Th3PuTiN5 (space group Imm2) | r²SCAN | heat of formation -1.7 eV atom⁻¹
BaSrCu4O4 (space group I-4m2) | HSEsol | calculated band gap 2.8 eV
Pt4AlGe3 (space group Pm) | r²SCAN | volume per atom 16 Å³/atom
Na3Ca12Bi4Se3Br9 (space group Pm-3n), Li at the Ca position | r2SCAN, against HSE06's band edges | acceptor CTL w.r.t. VBM 0.33 eV | deepest defect level measured from the nearest band edge 0.33 eV | peak emission energy Eem of the defect 1.56 eV | classical capture barrier 1.41 eV
Ca11ThC24 (space group Pm) | r2SCANh | calculated band gap 0.0 eV
Tl4In2Cr3Ti3Se16 (space group P-1) | r²SCAN | ρ_calc 5.71 g/cm3 | cohesive energy of the solid 3.64 eV atom⁻¹ | total DOS at the Fermi energy 0.295 per eV per atom
sphalerite-type CdTe (110) surface | r²SCAN | specific surface energy 0.3 J/m²
Ca2La2NiO6(O2) (space group C2/m), spin-unpolarized | r²SCAN | volume per atom 12 Å³/atom
NaLaTa2O7 (space group Imma), ion: O, by: vacancy, directions: 1 | a learned potential (on structures that it relaxed and DFT didn't) | Em(V_O) along the lowest-barrier path (MLIP) 3.09 eV
Sr8Ca7PdO16 (space group P-1) | r²SCAN | bulk elastic modulus 99 GPa
Bi6MoO9Cl6 (001) surface (space group C2/m) | band alignment in G0W0 (on r2SCAN's bands) | ionization energy (G0W0) 9.44 eV | G0W0 electron affinity of the most stable surface 5.54 eV
PdPt5 (space group P-3m1) | r²SCAN | ρ_calc 19.61 g/cm3 | E_compound − E_competing phases 19 meV/atom | cohesive energy of the solid 5.42 eV atom⁻¹ | total DOS at the Fermi energy 1.59 per eV per atom
Ta3NbMn4Co8Sb8 (space group R3m) | r²SCAN | bulk elastic modulus 142 GPa
ScHfAu2 (space group Fm-3m) | r²SCAN | ρ_calc 13.23 g/cm3 | E_compound − E_competing phases 93 meV/atom | cohesive energy of the solid 4.94 eV atom⁻¹ | total DOS at the Fermi energy 0.88 per eV per atom
wurtzite MnSe | r2SCAN+rVV10 | energy separation to the next conduction band at the CBM 0.07 eV | smallest separation ΔE_min to the next band for near-edge hole states 0.00 eV | minimum eigenvalue of the hole effective-mass tensor 0.99 m₀ | maximum eigenvalue of the hole effective-mass tensor 7.92 m₀ | energy separation between the VBM and the opposite-spin valence band edge 0.00 eV | splitting between the top two valence bands at the VBM 0.23 eV
Ta3Co3GaSiAs (space group C2221) | r²SCAN | magnetic moment 0.0 μB per atom